We ran DFT (r2SCAN) on ordered Hf0.5Zr0.5Br4 (space group P2, No. 3) and found that its formation energy is -1.60 eV/atom.
We ran G0W0@r²SCAN on Sr3WN4 (space group Pmn2_1, No. 31) and found that its calculated band gap by G0W0 is 3.34 eV.
We ran r²SCAN+rVV10 on MgGaS2Cl (space group P-3m1, No. 164) and found that its formation energy is -1.42 eV/atom.
We ran r²SCAN+U ΔSCF, scaled to measurement on K2LiYH6 (space group Fm-3m, No. 225) and found that its estimated energy of Ce³⁺'s lowest 4f-5d absorption is 2.11 eV.